DFT results

According to r²SCAN, Cs₂Sn₂BrCl₅ (Cm, monoclinic) has a crystallographic density D_x of 3.648 g/cm^3, an average nearest-neighbor distance of 2.884 angstrom, a cell parameter a of 14.07 angstrom, a unit-cell parameter b of 4.334 angstrom, a lattice constant c of 11.35 angstrom and an angle β between the conventional lattice vectors a and c of 90.25 degrees.
At the r2SCAN+D3(BJ) level, Zr₂SSe₂Te (Cm, monoclinic) shows a ΔE_f of -1.51 eV per atom.
At the PET-OMat-S (machine-learned potential) level, AgCdInS3 (Cm) shows a lowest zone-centre optic mode frequency (negative when imaginary) of 34.60 cm⁻¹.
At the r²SCAN level, MgHg2Zn2S5 (R3m) shows a cell parameter a of 3.984 angstrom, a lattice constant c of 49.41 angstrom, a crystallographic density D_x of 5.254 g/cm^3 and an average nearest-neighbor distance of 2.404 angstrom.
At the PET-OMat-S (machine-learned potential) level, B₂NP (P4̄m2, tetragonal) shows a modulus of rigidity (Hill average) of 194.6 GPa, a Young's modulus (Voigt–Reuss–Hill average) of 453.1 GPa, a second-order elastic constant C11 of 470.8 GPa, a second-order elastic constant C12 of 65.18 GPa, a second-order elastic constant C13 of 118.4 GPa and a second-order elastic constant C33 of 480.4 GPa.
At the GGA-PBEsol level, ScIn₂N₃ (P3̄m1, trigonal) ((0001) plane strained biaxially by -2.25%, remaining dimensions unchanged) shows a total (electronic + ionic) dielectric constant of 32.5.
At the DFT-LDA level, In₃Al₃Sb₂As₄ (P3m1, trigonal) ((112̄0) plane strained biaxially by -3%, remaining dimensions unchanged) shows a computed E_gap of 0.15 eV.
At the BEEF-vdW level, Ag₂CuGeTe₄ (I4̄2m, tetragonal) shows a DOS within ~0.2 eV of E_F of 0.540 states/eV per atom.
At the r²SCAN level, Mn2FePb (F-43m) (remark: not the ground state) shows a ΔE_f of 0.37 eV per atom.
At the GGA-PBEsol level, Mg₃N₂ (P6₃/mmc, hexagonal) (+2% isotropic strain within the (0001) plane) shows an atomic volume of 13.0 Å³/atom.
At the GGA-PBEsol level, GaAl₃P₃Sb (Pmm2, orthorhombic) (remark: doubtful) shows a harmonic mean of the directional hole effective masses of 0.352 mₑ.
According to GGA-PBEsol, CaBO₃ (P1, triclinic) has a total (electronic + ionic) dielectric constant of 7.9.
At the r2SCAN+SOC level, NaPt₂S₃ (R3̄m, rhombohedral) shows a computed E_gap of 1.19 eV.
At the GGA-PBEsol level, Cu₄ZnSn (F4̄3m, cubic) shows a ΔE_f of 0.00 eV per atom.
At the PET-OMat-S (machine-learned potential) level, Ca₂RhNiGe₂ (P4̄m2, tetragonal) (remark: without LO-TO splitting) shows a highest Γ-point phonon frequency of 229 cm⁻¹.
According to AM05, HfTiMoPd (F-43m) has an atomic volume of 16.2 Å³/atom.